Computed values

| compound | space group | functional | result |
|---|---|---|---|
| C8H6Br3NO | #29 | r2SCAN+rVV10 | nearest neighbours (H–N) 1.02 Å; nearest neighbours (C–H) 1.08 Å; nearest neighbours (C–O) 1.22 Å; nearest neighbours (C–C) 1.39 Å; nearest neighbours (C–Br) 1.94 Å |
| Ti2TaNb8 | #12 | r2SCAN meta-GGA | nearest neighbours (Nb–Nb) 2.68 Å; nearest neighbours (Ti–Nb) 2.80 Å; nearest neighbours (Ta–Nb) 2.85 Å |
| Ba2SrCu | #63 | r2SCAN+rVV10 | nearest neighbours (Sr–Cu) 3.13 Å; nearest neighbours (Ba–Cu) 3.33 Å |
| Ba4Mg3H14 | #189 | r2SCAN meta-GGA | nearest neighbours (Mg–H) 1.88 Å; nearest neighbours (Ba–H) 2.57 Å |
| Ti4TaRh5 | #123 | r2SCAN meta-GGA | nearest neighbours (Ti–Rh) 2.62 Å; nearest neighbours (Ta–Rh) 2.84 Å |
| Ba4Ca5 | #139 | r2SCAN meta-GGA | nearest neighbours (Ca–Ca) 3.95 Å; nearest neighbours (Ba–Ca) 4.03 Å |
| Ba2Pt5Cu5 | #47 | r2SCAN meta-GGA | nearest neighbours (Cu–Cu) 2.53 Å; nearest neighbours (Pt–Cu) 2.58 Å; nearest neighbours (Ba–Cu) 3.10 Å |
| IrAsTe4 | #10 | r2SCAN+rVV10 | nearest neighbours (Ir–Te) 2.64 Å; nearest neighbours (As–Te) 2.84 Å |
| MnGa2MoO8 | #65 | r2SCAN+U | nearest neighbours (Mn–O) 1.88 Å; nearest neighbours (Ga–O) 1.91 Å; nearest neighbours (Mo–O) 1.91 Å |
| La3Nb2P2N4 | #139 | r2SCAN meta-GGA | nearest neighbours (Nb–N) 2.09 Å; nearest neighbours (Nb–P) 2.42 Å; nearest neighbours (La–N) 2.68 Å |
| CsH2 | #12 | r2SCAN meta-GGA | nearest neighbours (H–H) 0.75 Å; nearest neighbours (Cs–H) 3.09 Å |
| C4H15N5O5S | #2 | r2SCAN+rVV10 | nearest neighbours (H–O) 0.98 Å; nearest neighbours (H–N) 1.02 Å; nearest neighbours (C–H) 1.09 Å; nearest neighbours (C–N) 1.32 Å; nearest neighbours (O–S) 1.48 Å |
| Ti2PdPtZn4 | P-4m2 | r2SCAN meta-GGA | nearest neighbours (Pd–Zn) 2.65 Å; nearest neighbours (Ti–Pt) 2.65 Å; nearest neighbours (Ti–Zn) 2.65 Å; nearest neighbours (Zn–Zn) 2.65 Å |
| C17H12O5 | #2 | r2SCAN+rVV10 | nearest neighbours (C–H) 1.08 Å; nearest neighbours (C–O) 1.21 Å; nearest neighbours (C–C) 1.35 Å |
| CoRu3 | P63/mmc | r2SCAN meta-GGA | nearest neighbours (Co–Ru) 2.57 Å |
| C4H8N10O2 | #2 | r2SCAN+rVV10 | nearest neighbours (H–N) 1.02 Å; nearest neighbours (C–H) 1.08 Å; nearest neighbours (C–O) 1.23 Å; nearest neighbours (N–N) 1.25 Å; nearest neighbours (C–N) 1.30 Å |
| Rb2CrCl5 | P4/mmm | r2SCAN+U+rVV10 | nearest neighbours (Cr–Cl) 2.34 Å; nearest neighbours (Rb–Cl) 3.43 Å |
| Cs2RbIrO4 | #119 | r2SCAN meta-GGA | nearest neighbours (Ir–O) 1.85 Å; nearest neighbours (Cs–O) 2.94 Å; nearest neighbours (Rb–O) 3.11 Å |
| BaSr3Sn2 | Pmc21 | r2SCAN meta-GGA | nearest neighbours (Sr–Sn) 3.32 Å; nearest neighbours (Ba–Sn) 3.58 Å |
| Ca3YZr2N6 | #12 | r2SCAN meta-GGA | nearest neighbours (Zr–N) 2.26 Å; nearest neighbours (Y–N) 2.38 Å; nearest neighbours (Ca–N) 2.43 Å |
| CeB2O4F | #61 | r2SCAN+U | nearest neighbours (B–O) 1.32 Å; nearest neighbours (Ce–F) 2.34 Å |
| GdRh2In | #123 | r2SCAN meta-GGA | nearest neighbours (Gd–Rh) 2.87 Å; nearest neighbours (Rh–In) 2.87 Å |
| Tb2Tl | #59 | r2SCAN meta-GGA | nearest neighbours (Tb–Tl) 3.06 Å; nearest neighbours (Tb–Tb) 3.19 Å |
| TiF4 | #139 | r2SCAN+rVV10 | nearest neighbours (Ti–F) 1.78 Å |